{"compound": "TiCoIrGa", "space_group": "F-43m", "method": "r2SCAN", "heat of formation [eV/atom]": -0.7}
{"compound": "cubic zirconium carbide", "method": "r2SCAN", "interband imaginary permittivity ε″ at 0.5 eV": 31, "interband imaginary permittivity ε″ at 0.75 eV": 32, "interband imaginary permittivity ε″ at 1 eV": 25, "interband imaginary permittivity ε″ at 1.25 eV": 20, "interband imaginary permittivity ε″ at 1.5 eV": 18, "interband imaginary permittivity ε″ at 2 eV": 15}
{"compound": "ordered Pt2Sn0.5Si0.5", "space_group": "R-3m", "method": "r2SCAN", "lightness (L*)": 81, "CIE a*": 3, "b* coordinate in CIELAB colour space": 4, "CIELAB chroma C*": 4}
{"compound": "ordered Hf0.5Zr0.5Cr2", "space_group": "F222", "method": "r2SCAN", "Fermi-level DOS including spin-orbit effects [per eV per atom]": 0.51, "E_coh (SOC) [eV/atom]": 4.16}
{"compound": "LiY6Al5", "space_group": "Cmmm", "method": "r2SCAN", "unscreened Drude ħω_p [eV]": 2.45, "lowest volume plasmon energy E_p [eV]": 13.20, "solar absorptance of an opaque sample [%]": 45, "visible transmittance T_vis at a film thickness of 10 nm [%]": 19, "width of the energy range where the principal components of Re ε differ in sign [eV]": 0.00, "mean imaginary dielectric constant ε₂ due to interband transitions at wavelengths of 800 to 2500 nm": 20}
{"compound": "MgIn4GeSe8", "space_group": "R3m", "method": "r2SCAN+rVV10", "volume-specific absorption cross-section σ_abs/V of a small sphere in H₂O (400–700 nm) [μm²/μm³]": 4.9, "volume-specific absorption cross-section σ_abs/V of a small sphere in H₂O (700–1350 nm) [μm²/μm³]": 1.0}
{"compound": "BeSc6Br10", "space_group": "P-1", "method": "r2SCAN+rVV10", "average Bader charge of Be [e]": -2.02, "average Bader charge of Sc [e]": 1.57, "average Bader charge of Br [e]": -0.74}
{"compound": "Zr2PtGa", "space_group": "P2_1/m", "method": "r2SCAN", "lightness (L*)": 76, "CIE a*": 0.00, "b* coordinate in CIELAB colour space": 8, "CIELAB chroma C*": 8}